[DFT (LDA)] monoclinic Pb2SiGeO8 (#6): energy of mixing ΔE_mix (reference states: PbSiO4 and PbGeO4, both in space group Pmn21) = 2.966 meV atom⁻¹